Q: What does RPBE//r²SCAN+rVV10 give for the reaction O-H* + Si(OEt)4 + H2O → O-Si(OEt)3* + EtOH + H2O (first ligand exchange) on α-cristobalite SiO2(101) slab with 4.9 single Si–OH groups per square nanometer of surface (1.63 nm² supercell) (remark: r2SCAN+rVV10 missed its lab check on barriers; a higher saddle may lie on the way)?
A: The activation energy from the adsorbed state is 1.49 eV, the energy of the transition state with respect to the infinitely separated reactants is 1.29 eV and the backward activation energy from the adsorbed product complex is 1.75 eV.

Q: What does ωB97M-V/SMD//B3LYP-D4 give for the first intermediate in the aqueous cleavage of the Si-N bond of Si(SiH3)2(NH2)-NHSiH3 (a cluster model of silicon-rich nitride) by water (helped by H3PO4) (3 further explicit waters, etchant at 1 mol/L, associative path; at this point: adduct)?
A: The Wiberg bond index (WBI) for the Si-N bond to the departing group is 0.77, the charge of the central Si in Knizia's intrinsic atomic orbital scheme is 0.93 e, the IAO charge on the leaving N is -1.15 e and the Wiberg bond index of the newly formed Si–O bond is 0.45.

Task: estimate the r²SCAN on HSE06 geometries result for C on O's site next to W on Hf's site in monoclinic HfO2 [P21/c] (charge +1, spin 1/2, on the O site with 4 Hf at a mean 2.20 Å, about C1 symmetry, nucleus: Hf with 6 O at 2.02 to 2.29 Å and 1 C at 2.33 Å, 2.33 Å from the atom with the most spin) (remark: hardly checked against measurements for such a metal; this charge is never the stable one; the isotropic part lacks core polarization).
Answer: A_iso(¹⁷⁷Hf) 15.7 MHz and axial part (A∥ − A_iso)/2 of the ¹⁷⁷Hf hyperfine tensor 3.20 MHz

Task: estimate the DFT-HSE06 result for interstitial H at the Σ5 (210)[001] symmetric tilt grain boundary in diamond-cubic Si (q = 0, areal solute density of 1 per 0.99 nm²) (remark: not checked against measurements).
Answer: solute binding energy at the most stable site relative to an interstitial site in bulk Si, negative if bound -0.42 eV

Q: What does r²SCAN on HSE06 geometries give for the B–Cl complex (B_C–Cl_C) in 4H-silicon carbide (4H polytype, charge -1, spin 1/2, on the hexagonal site of C and the quasi-cubic site of C, about C1 symmetry, nucleus: Si with 3 C at 1.83 to 1.84 Å, 1 Cl at 2.45 Å and 3 Si at 2.64 to 2.65 Å, with the most spin) (remark: the isotropic part lacks core polarization)?
A: The A_iso(²⁹Si) is -154 MHz and the b(²⁹Si) (A∥ = a + 2b) is -43.6 MHz.

Q: What does r²SCAN+rVV10//rev-vdW-DF2 give for the reaction Si(CH3)3(OCH(CH2N(CH3)2)(CH3))* → dmap* + Si(CH3)3* on Cu(111) (dmap: 1-dimethylamino-2-propoxide) (remark: the same calculation in rev-vdW-DF2 missed its lab check)?
A: The E_TS − E_IS, with the adsorbed reactant as initial state is 1.50 eV and the apparent activation barrier, referenced to the gas-phase reactant is 0.25 eV.

Q: What does ωB97M-V//ωB97X-D3(BJ) give for the gas-phase protolysis Ga(CH3O)2(CH3) + CH3OH → Ga(CH3O)3 + CH4?
A: The enthalpy of reaction at 298 K is -49.0 kJ mol⁻¹, the ΔG_rxn (100 °C, 1 bar) is -39.0 kJ mol⁻¹, the ΔG_rxn (200 °C, 1 bar) is -35.7 kJ mol⁻¹, the ΔG_rxn (300 °C, 1 bar) is -32.2 kJ mol⁻¹ and the ΔG_rxn (400 °C, 1 bar) is -28.5 kJ mol⁻¹.

Q: What does optB88-vdW//rev-vdW-DF2 give for chd adsorbed on Rh(111) precovered with 9.9 F per nm² (1.01 nm² cell, chd: 1,3-cyclohexadiene) (remark: the same calculation in rev-vdW-DF2 missed its lab check on clean surfaces)?
A: The E_ads (negative if bound) is -2.53 eV and the ΔΔE_ads vs. clean surface (positive = weaker binding) is -0.22 eV.

Q: What does r²SCAN+rVV10 give for a bilayer of WSiGeN4 (N-Si-N-W-N-Ge-N from the bottom) on MoSi2N4 sliding from AbBcBbA BcCaCcB to AbBcBbA CaAbAaC stacking (sites lettered from the bottom, anions in capitals, strained to a common lattice) (remark: not checked against measurements)?
A: The lattice constant is 2.917 Å, the biaxial strain in the MoSi2N4 layer is 0.9 %, the biaxial strain of the WSiGeN4 (N-Si-N-W-N-Ge-N from the bottom) layer is -0.94 %, the magnitude of the electrostatic potential step across a lone WSiGeN4 layer on this lattice is 0.557 V, the change in the electrostatic potential jump, upper minus lower vacuum is -291.6 mV and the switchable 2D sheet polarization (half the size of the change in dipole per area normal to the plane) is 1.291 pC/m.

Q: What does DFT-r2SCAN give for a Cd dopant on a Ti site in pentatitanium trisilicide (Ti5Si3) [P6_3/mcm] (lowest-energy inequivalent site)?
A: The local magnetic moment on Cd is 0 μB, the defect relaxation volume is 3.7 Å^3, the minimum Cd-Si distance is 2.62 Å and the minimum Cd-Ti distance is 3.04 Å.

Q: What does TASK give for Si on C's site near the interface of SiO2 on 4H-SiC(11-20) (3.8 Å into the 4H-SiC from interface 1, at a site bonded to 4 Si) (remark: one site in one model; shallow levels aren't counted)?
A: The stable charge state at the VBM of 4H-SiC is 1 e and the stable defect charge in the n-type limit (E_F = E_CBM) of 4H-SiC is 0.00 e.

Task: estimate the DFT-r2SCAN result for the 14 O atoms (those within 4 Å of the defect) at an O vacancy (charge 0; the missing O was bonded to 3 In and 1 Ga; nearest metals In at 2.0 Å, In at 2.1 Å, In at 2.1 Å, Ga at 2.3 Å and Ga at 4.0 Å) in amorphous InGaO_x (In/Ga = 2/1) (remark: not checked against measurements; a learned potential made the glass; it may ionize in a larger cell).
Answer: site-averaged initial-state O 1s CLBE shift relative to the same sites without the defect 0.11 eV